DFT results

HISS predicts that FePTe [P2₁/c] has a theoretical direct gap E_g,dir of 2.128 eV.
HSE12 gives a (10-11) thin film of rubidium hafnium chloride (Rb₂HfCl₆) (roughly 12 Å in thickness, a {111} face of the cubic parent, outermost rubidium substituted with thallium) a theoretical direct gap E_g,dir of 5.778 eV.
PBEsol gives the (1 1 1) surface of diamond (C) (4.1 Å layer with hydrogen surface passivation) a theoretical direct gap E_g,dir of 3.052 eV. As measured, bulk C (diamond, Fd-3m) has a smallest direct gap of 7.02 eV (single crystal, 295 K, reflectance).
HSE06 predicts that barium zirconium niobium oxide (BaZrNb₂O₈) [P-3m1] has a theoretical direct gap E_g,dir of 5.701 eV.
HSE06 predicts that LiSbO₃ [R-3c] has a theoretical direct gap E_g,dir of 3.993 eV.
HSE06+D3(BJ) predicts that a free-standing 2D crystal of Nb₂Mo₂S₃Se₅ [Cm] (2 layers thick) has a theoretical direct gap E_g,dir of 0.387 eV.
HSE06 gives barium tungsten oxide (BaWO₄) [P2₁/m] a theoretical direct gap E_g,dir of 3.845 eV.
HSE06 predicts that an InAl₄P₂As₃(1 0 0) slab [Imm2] (6.0 Å thick) has a theoretical direct gap E_g,dir of 1.189 eV.